reactant complex (RC) of the protolysis CuI(g) + H2O2(g) → Cu(OOH)(g) + HI(g), singlet by ωB97X-D3(BJ) => H-I distance (bond that the reaction forms) 4.86 Å, H-I Mayer bond order (bond that the reaction forms) 0.00
the reactant complex of the gas-phase protolysis HfFI3 + HF → HfF2I2 + HI, singlet by ωB97X-D3(BJ) => H-I distance (bond that the reaction forms) 2.52 Å, H-I Mayer bond order (bond that the reaction forms) 0.09
HfI4·CH3C(O)OH adduct preceding gas-phase protolysis to Hf(CH3C(O)O)I3 and HI, singlet by ωB97X-D3(BJ) => H-I distance (bond that the reaction forms) 2.44 Å, H-I Mayer bond order (bond that the reaction forms) 0.17